Computed values

compound	symmetry	method	remark	E$_{form}$ [eV atom⁻¹]
Sr2Zn3Ge	Pmm2	r²SCAN	-	-0.41
Y2Cu2GeSn	P3m1	rMS-RPBEl	-	-0.68
Ba$_3$Fe$_2$PbSe$_9$	P$\bar{3}$m1, trigonal	PBEsol	-	-0.84
TiAu2Zn	Fm-3m	PBEsol	-	-0.38
Hf3SeS5	R3	rev-vdW-DF2	doubtful: it includes the strain energy of another functional's geometry	-1.67
TiIrGeSi	Cmmm, orthorhombic	optPBE-vdW	-	-0.30
Ni5Pd3Ag2	C2	SevenNet-l3i5 (machine-learned potential)	-	0.13
Al$_3$Ru$_2$	P$\bar{3}$m1, trigonal	AM05	-	-0.35
SnTeS4	P2/m	LDA	-	-0.27
Ti$_2$MoCu	P4/mmm, tetragonal	rev-vdW-DF2	-	-0.15
Cu$_6$Zn$_2$N	P4/mmm, tetragonal	SevenNet-0 (machine-learned potential)	-	0.11
molybdenum dinitride	Fd$\bar{3}$m, cubic	BLYP	-	-0.28
MgTeO$_4$	I$\bar{4}$, tetragonal	rev-vdW-DF2	doubtful: it includes the strain energy of another functional's geometry	-1.50
LaLuAg$_2$Cu$_2$Zn$_6$	Imm2, orthorhombic	r2SCAN+D4	-	-0.25
TiTa$_2$Cr	P4/mmm, tetragonal	rSCAN	doubtful: it includes the strain energy of another functional's geometry	0.10
Mg$_4$GeSe$_4$S	Cm, monoclinic	HSE06	-	-1.16
MgCdZn$_3$O$_5$	Imm2, orthorhombic	r²SCAN	-	-1.76
YCuSTe	R$\bar{3}$m, rhombohedral	r2SCAN+D3(BJ)	-	-1.35
NiCu$_2$Al	P4/mmm, tetragonal	PBEsol	-	-0.30
In3P2As	Pmn21	PBEsol	-	-0.19
WMo$_2$S$_5$Te	P3m1, trigonal	r²SCAN	doubtful: it includes the strain energy of another functional's geometry	-0.82
LaCd	Cmcm, orthorhombic	SG4	-	-0.27
Rb$_2$NaInBr$_4$	P2/m, monoclinic	optB88-vdW	-	-1.73
Ga3BiSe4Te2	Cm	r2SCAN+rVV10	-	-0.43